- Hf2GeSi3N8 (space group Pm): MACE-MPA-0 (machine-learned potential) Voigt–Reuss–Hill shear modulus 43.85 GPa, E$_{VRH}$ 120.1 GPa, largest normal-mode wavenumber at the simulation cell's Brillouin-zone center 867.3 cm-1
- Ba4Si5Ge3 (space group C2): PET-OMat-S (machine-learned potential) Voigt–Reuss–Hill shear modulus 25.08 GPa, E$_{VRH}$ 62.35 GPa, largest normal-mode wavenumber at the simulation cell's Brillouin-zone center 373.3 cm-1, energy relative to the composition-weighted average of BaGe$_{2}$ and BaSi$_{2}$ in their I41/amd forms 13.89 meV per atom
- GePbSi$_{8}$Sn$_{2}$ (space group Cm, no. 8): GFN1-xTB (tight binding) Voigt–Reuss–Hill shear modulus 27.76 GPa, E$_{VRH}$ 73.48 GPa, largest normal-mode wavenumber at the simulation cell's Brillouin-zone center 459.3 cm-1
- Hf$_{2}$S$_{3}$Se$_{5}$Sn$_{2}$ (space group Cm, no. 8): PET-OMat-S+D3(BJ) (machine-learned potential) Voigt–Reuss–Hill shear modulus 21.20 GPa, E$_{VRH}$ 53.20 GPa, ν$_{VRH}$ 0.255
- CdMgTe$_{3}$Zn (space group P6$_{3}$mc, no. 186): PET-OMAD-S (machine-learned potential) Voigt–Reuss–Hill shear modulus 14.62 GPa, E$_{VRH}$ 39.10 GPa, elastic stiffness coefficient c$_{11}$ 59.74 GPa, elastic stiffness coefficient c$_{12}$ 32.07 GPa, elastic stiffness coefficient c$_{13}$ 26.08 GPa, elastic stiffness coefficient c$_{33}$ 72.42 GPa
- ordered Bi$_{2}$Se$_{0.5}$S$_{2.5}$ (space group P2$_{1}$/m, no. 11): DFT-PBEsol Voigt–Reuss–Hill shear modulus 18.23 GPa, E$_{VRH}$ 47.08 GPa, largest normal-mode wavenumber at the simulation cell's Brillouin-zone center 279.8 cm-1, energy relative to the composition-weighted average of Bi$_{2}$Se$_{3}$ and Bi$_{2}$S$_{3}$ in their Pnma forms 1.027 meV per atom, ν$_{VRH}$ 0.291, longitudinal sound velocity v$_{l}$ (polycrystalline) 2.930 km/s
- CoGeIrSi (space group P2$_{1}$, no. 4): MACE-MPA-0 (machine-learned potential) Voigt–Reuss–Hill shear modulus 73.81 GPa, E$_{VRH}$ 188.4 GPa, ν$_{VRH}$ 0.276, longitudinal sound velocity v$_{l}$ (polycrystalline) 4.630 km/s, polycrystalline shear wave velocity 2.574 km/s, Debye temperature (elastic) 361.9 K
- ordered Al$_{0.75}$In$_{0.25}$Sb (space group P-43m, no. 215): PET-OMAD-S+D3(BJ) (machine-learned potential) Voigt–Reuss–Hill shear modulus 27.38 GPa, E$_{VRH}$ 70.20 GPa, energy relative to the composition-weighted average of InSb and AlSb in their F-43m forms 5.378 meV per atom, ν$_{VRH}$ 0.282, estimated Vickers hardness (empirical correlation) 4.134 GPa, longitudinal sound velocity v$_{l}$ (polycrystalline) 4.324 km/s
- In2AlAs2Sb (space group Imm2): PET-OMAD-S+D3(BJ) (machine-learned potential) Voigt–Reuss–Hill shear modulus 25.10 GPa, E$_{VRH}$ 65.65 GPa, ν$_{VRH}$ 0.308, estimated Vickers hardness (empirical correlation) 3.790 GPa, longitudinal sound velocity v$_{l}$ (polycrystalline) 4.123 km/s, polycrystalline shear wave velocity 2.172 km/s
- B$_{2}$GaPbY$_{6}$ (space group P4/mmm, no. 123): PET-OMAD-S (machine-learned potential) Voigt–Reuss–Hill shear modulus 44.63 GPa, E$_{VRH}$ 108.0 GPa, elastic stiffness coefficient c$_{11}$ 129.2 GPa, elastic stiffness coefficient c$_{12}$ 28.13 GPa, elastic stiffness coefficient c$_{13}$ 28.19 GPa, elastic stiffness coefficient c$_{33}$ 129.9 GPa
- CoMgO$_{6}$Ti$_{2}$ (space group R3, no. 146): rigid-ion Morse (force field) Voigt–Reuss–Hill shear modulus 75.45 GPa, E$_{VRH}$ 195.7 GPa, largest normal-mode wavenumber at the simulation cell's Brillouin-zone center 793.1 cm-1, energy relative to the composition-weighted average of CoTiO$_{3}$ and MgTiO$_{3}$ in their R-3 forms 0.020 meV per atom, ν$_{VRH}$ 0.297, longitudinal sound velocity v$_{l}$ (polycrystalline) 7.782 km/s
- GeMg$_{2}$S$_{8}$SiZn$_{2}$ (space group C2/m, no. 12): MACE-MPA-0 (machine-learned potential) Voigt–Reuss–Hill shear modulus 23.55 GPa, E$_{VRH}$ 63.78 GPa, largest normal-mode wavenumber at the simulation cell's Brillouin-zone center 381.5 cm-1, energy relative to the composition-weighted average of MgZnGeS$_{4}$ and MgZnSiS$_{4}$ in their Imma forms 1.247 meV per atom, ν$_{VRH}$ 0.354, longitudinal sound velocity v$_{l}$ (polycrystalline) 5.645 km/s
- ZnCdTe2 (space group P-4m2): bond-order (force field) Voigt–Reuss–Hill shear modulus 20.36 GPa, E$_{VRH}$ 53.11 GPa, energy relative to the composition-weighted average of CdTe and ZnTe in their F-43m forms 5.563 meV per atom, ν$_{VRH}$ 0.305, longitudinal sound velocity v$_{l}$ (polycrystalline) 3.512 km/s, polycrystalline shear wave velocity 1.862 km/s
- Ti2TaVSi8 (space group C222): SevenNet-l3i5 (machine-learned potential) Voigt–Reuss–Hill shear modulus 68.19 GPa, E$_{VRH}$ 178.8 GPa, largest normal-mode wavenumber at the simulation cell's Brillouin-zone center 424.9 cm-1, energy relative to the composition-weighted average of TiVSi$_{4}$ and TiTaSi$_{4}$ in their F222 forms -1.175 meV per atom
- Ge$_{6}$NbTa$_{2}$ (space group C222, no. 21): MACE-MPA-0 (machine-learned potential) Voigt–Reuss–Hill shear modulus 116.3 GPa, E$_{VRH}$ 288.5 GPa, largest normal-mode wavenumber at the simulation cell's Brillouin-zone center 248.2 cm-1, energy relative to the composition-weighted average of TaGe$_{2}$ and NbGe$_{2}$ in their P3212 forms -0.504 meV per atom
- GaIn$_{2}$Sb$_{3}$ (space group P3m1, no. 156): PET-OMat-S (machine-learned potential) Voigt–Reuss–Hill shear modulus 18.81 GPa, E$_{VRH}$ 48.36 GPa, elastic stiffness coefficient c$_{11}$ 66.29 GPa, elastic stiffness coefficient c$_{12}$ 25.63 GPa, elastic stiffness coefficient c$_{13}$ 19.92 GPa, elastic stiffness coefficient c$_{33}$ 74.39 GPa
- Zn4Te3Se (space group P-43m): Stillinger-Weber (force field) Voigt–Reuss–Hill shear modulus 25.79 GPa, E$_{VRH}$ 68.26 GPa, elastic stiffness coefficient c$_{11}$ 91.54 GPa, elastic stiffness coefficient c$_{12}$ 50.93 GPa, elastic stiffness coefficient c$_{44}$ 30.25 GPa, ν$_{VRH}$ 0.324
- Cd$_{3}$MnO$_{6}$Zn$_{2}$ (space group Cm, no. 8): PET-OMat-S (machine-learned potential) Voigt–Reuss–Hill shear modulus 24.69 GPa, E$_{VRH}$ 68.62 GPa, largest normal-mode wavenumber at the simulation cell's Brillouin-zone center 487.1 cm-1, energy relative to the composition-weighted average of CdZnO$_{2}$ and CdMnO$_{2}$ in their Cm forms -5.347 meV per atom, ν$_{VRH}$ 0.390, longitudinal sound velocity v$_{l}$ (polycrystalline) 4.871 km/s
- Al$_{7}$As$_{4}$GaSb$_{4}$ (space group Cm, no. 8): PET-OMAD-S (machine-learned potential) Voigt–Reuss–Hill shear modulus 30.70 GPa, E$_{VRH}$ 78.00 GPa, ν$_{VRH}$ 0.270, estimated Vickers hardness (empirical correlation) 4.636 GPa
- AlAs$_{2}$In$_{4}$P$_{2}$Sb (space group C2, no. 5): PET-OMAD-S (machine-learned potential) Voigt–Reuss–Hill shear modulus 27.33 GPa, E$_{VRH}$ 70.78 GPa, largest normal-mode wavenumber at the simulation cell's Brillouin-zone center 393.4 cm-1, energy relative to the composition-weighted average of In$_{4}$AlP$_{4}$Sb and In$_{4}$AlAs$_{4}$Sb in their I-4 forms 0.476 meV per atom
- Al$_{2}$LuO$_{6}$Y (space group R3, no. 146): DFT-PBEsol Voigt–Reuss–Hill shear modulus 83.07 GPa, E$_{VRH}$ 216.8 GPa, elastic stiffness coefficient c$_{11}$ 332.1 GPa, elastic stiffness coefficient c$_{12}$ 153.7 GPa, elastic stiffness coefficient c$_{13}$ 121.6 GPa, elastic stiffness coefficient c$_{33}$ 241.8 GPa
- PdSi$_{8}$Ti$_{4}$Zr$_{3}$ (space group Pm, no. 6): MACE-MPA-0 (machine-learned potential) Voigt–Reuss–Hill shear modulus 69.38 GPa, E$_{VRH}$ 177.5 GPa
- Cd2YBiO4Br2 (space group Pm): MACE-MPA-0 (machine-learned potential) Voigt–Reuss–Hill shear modulus 14.89 GPa, E$_{VRH}$ 39.66 GPa, largest normal-mode wavenumber at the simulation cell's Brillouin-zone center 526.6 cm-1, ν$_{VRH}$ 0.332, longitudinal sound velocity v$_{l}$ (polycrystalline) 3.281 km/s, polycrystalline shear wave velocity 1.645 km/s
- CuAgAl2S2Se2 (space group P1): PET-OMAD-S+D3(BJ) (machine-learned potential) Voigt–Reuss–Hill shear modulus 21.86 GPa, E$_{VRH}$ 59.78 GPa, largest normal-mode wavenumber at the simulation cell's Brillouin-zone center 445.9 cm-1, energy relative to the composition-weighted average of CuAlSSe and AgAlSSe in their Cc forms 8.864 meV per atom